First-principles data

gas-phase negative ion formation via e⁻ + SF3Br → SF3 + Br⁻ by r2SCAN-D4//ωB97X-D3(BJ) (remark: not checked against measurements) => thermodynamic threshold energy at 0 K -1.49 eV
clean (100) surface of silicon with p(2×2) ordering of buckled dimers, C atom (bonded to O and Co, and to Si of the surface) of intact adsorbed Co(CO)3(NO), coverage 0.85 per nm² by PBEsol ΔSCF on r2SCAN+rVV10 geometries (remark: not checked against measurements; less sure, as electrons probably drifted into a level that the hole pulls down) => ΔBE(C 1s) vs. C bonded to O and Co in Co(CO)3(NO)(g) -2.68 eV
the gas-phase dissociative ionization e⁻ + ZrMeCl2 → ZrMeCl⁺ + Cl + 2 e⁻ by ωB97M-V//ωB97X-D3(BJ) (remark: not checked against measurements) => thermodynamic threshold energy at 0 K 12.02 eV
dried amorphous SiO2, with strained, exposed Si and 1.4 free OH per nm², C atom (in C9H17N2Zr; bonded to H, 2 C and Zr; one of 5 alike) of reacted ZrCp(NMe2)3 (split into C9H17N2Zr (on O) and C2H6N (on Si)), coverage 0.69 per nm² by HSE06 ΔSCF on r2SCAN+rVV10 geometries (remark: not checked against measurements; one small patch, and a learned potential made the glass; the surface is metastable, as it has a lower form; other products may be lower) => core-level C 1s binding-energy shift (relative to C bonded to H, 2 C and Zr in gaseous ZrCp(NMe2)3) 0.01 eV